{"formula": "Tm11S14", "sg": "C2/m", "xc": "DFT-r2SCAN", "bulk modulus B_0 [GPa]": 80}
{"formula": "PbAs2Te4", "sg": "C2/m, no. 12", "xc": "r²SCAN+rVV10", "bulk modulus B_0 [GPa]": 25}
{"formula": "Nb2O3F3", "sg": "I2_13, no. 199", "xc": "r²SCAN+rVV10", "bulk modulus B_0 [GPa]": 81}
{"formula": "Ta4InBa3O12", "sg": "Im-3m, no. 229", "xc": "DFT-r2SCAN", "bulk modulus B_0 [GPa]": 199}
{"formula": "Li6ScGaN4", "sg": "I213", "xc": "DFT-r2SCAN", "bulk modulus B_0 [GPa]": 103}
{"formula": "Al6Ca3N8", "sg": "Pbam, no. 55", "xc": "DFT-r2SCAN", "bulk modulus B_0 [GPa]": 143}
{"formula": "Zr5KN6", "sg": "P-3m1, no. 164", "xc": "DFT-r2SCAN", "bulk modulus B_0 [GPa]": 181}
{"formula": "BaAl2Si2O8", "sg": "P21/c", "xc": "DFT-r2SCAN", "bulk modulus B_0 [GPa]": 73}
{"formula": "dreyerite (BVO)", "xc": "r²SCAN+D4", "bulk modulus B_0 [GPa]": 128, "expt.": "BiVO4 (C2/c): bulk modulus 150 GPa"}
{"formula": "Rh2WO6", "sg": "P-31m", "xc": "r²SCAN+U", "bulk modulus B_0 [GPa]": 272}
{"formula": "MnCdO2", "sg": "I-42d, no. 122", "xc": "r²SCAN+U", "bulk modulus B_0 [GPa]": 113}
{"formula": "SnPd2Mg", "sg": "Fm-3m, no. 225", "xc": "DFT-r2SCAN", "bulk modulus B_0 [GPa]": 127}
{"formula": "Sb3AsO6", "sg": "P21", "xc": "r²SCAN+rVV10", "bulk modulus B_0 [GPa]": 21}
{"formula": "Al3TaTiHf2", "sg": "P6mm, no. 183", "xc": "DFT-r2SCAN", "bulk modulus B_0 [GPa]": 137}
{"formula": "Ni2Co3Fe3", "sg": "Pmmm, no. 47", "xc": "DFT-r2SCAN", "bulk modulus B_0 [GPa]": 192}
{"formula": "Ca2C12HF", "sg": "P-6m2, no. 187", "xc": "DFT-r2SCAN", "bulk modulus B_0 [GPa]": 146}